formula  space group  theory  result
ScMg$_{4}$Ag  #123  DFT-r2SCAN  g(E$_{F}$) 0.55 per eV per atom
Sc4SiAsS2  P2/m  DFT-r2SCAN  nearest-neighbour Sc–Si distance 2.65 Å; nearest-neighbour Sc–S distance 2.67 Å; nearest-neighbour Sc–As distance 2.68 Å
Rb$_{4}$Mg$_{2}$PbSn  #38  r²SCAN shifted to the HSE06 gap + SOC  computed absorption threshold measured from the band-gap energy 0.40 eV; threshold energy for direct absorption of 10 per micrometer 1.26 eV; direct absorption coefficient at 589 nm 63 per μm; limiting efficiency of a 0.5-micrometre-thick solar cell based on the direct absorption spectrum 2.0 %
Cu$_{3}$Al$_{2}$(SeO$_{3}$)$_{6}$  #14  DFT-r2SCAN  m$_{e}$* (DOS) 14 mₑ; conduction-band effective DOS at 300 K 1.3e+21 per cm³; spacing of the two lowest conduction bands in the spin channel of the CBM 0.01 eV; hole effective mass m$_{h}$* 38 mₑ; hole DOS effective mass 11 mₑ; effective density of states in the valence band at 300 K 8.9e+20 per cm³